crystal	space group	method	remark	net spin moment [μB/atom]	measured
Bi3O2S2Cl	I4mm, #107	r²SCAN+D4	-	0.0	-
CdAl2SiAs4	I-42m	r²SCAN+rVV10	-	0.0	-
Ca2SnPBr5	P3m1, #156	r²SCAN+rVV10	-	0.0	-
TaOI2	C2/m, #12	r²SCAN+D4	-	0.0	-
TbMn2Si2	I4/mmm, #139	PBEsol	4f moments left out	0.0	saturation moment per atom = 1.12 μB (ThCr2Si2 type, powder, 4.2 K, at 20 kOe, Faraday method)
Tm2Ir9B6	P6/mmm	r2SCAN	4f moments left out	0.0	-
Os2TiGe	Fm-3m, #225	r2SCAN	-	0.0	-
Na(NH3)I	P2_1/m, #11	r²SCAN+rVV10	-	0.0	-
CaSiP2	I-42d, #122	r2SCAN	-	0.0	-
NaCaAs	P4/nmm, #129	rev-vdW-DF2	-	0.0	-
KVCl6	C2/c, #15	r²SCAN+rVV10	-	0.0	-
ThIrGe	P-62m	r2SCAN	-	0.0	-
TbAl2Ge2	P-3m1	r2SCAN	4f moments left out	0.0	-
SrPtSiN	P4/nmm, #129	r2SCAN	-	0.0	-
CrSI	P4_2/mmc, #131	r2SCAN	-	1.0	-
Ce4Rh3	I-43d, #220	r2SCAN	the magnetic order is undecided	0.5	-
PtHg4	Im-3m, #229	r2SCAN	-	0.0	-
KCuH2	I-42d, #122	r2SCAN	-	0.0	-
InGaS3	R3m, #160	optB86b-vdW	-	0.0	-
RbSn(CO3)F	P3m1, #156	PBE	-	0.0	-
CsIn4SbAs	I-4m2, #119	r2SCAN	-	0.0	-
strontium iodide	Fm-3m, #225	r²SCAN+rVV10	-	0.0	-
SrCa2Sc6O12	P-3, #147	HSE06	-	0.0	-
NaCdF3	R3c, #161	r2SCAN	-	0.0	-